Computed values

The (10-10) surface of Ta3V3Rh2 (R32) (6.0 Å film) was studied in PBEsol, where its surface energy equals 3.06 J/m2. Within PBEsol, a neutral missing zirconium atom (V_Zr) (site 1 of 3) in HfZr6N7 (C2/m) (28-atom host supercell, chemical potentials taken from the elemental phases) is found to have a formation energy of 3.42 eV. Within LDA, Mg3Ni4P4 (C2/m) is found to have a density of states within about 0.4 eV of the Fermi level of 0.430 states/eV per atom. Within HSE06, a germanium substitutional on arsenic (Ge_As) in Fr3Cu3As2 (R-3m) (site fraction 1/8) (remark: doubtful) is found to have a computed widest gap near the Fermi level of 0.685 eV.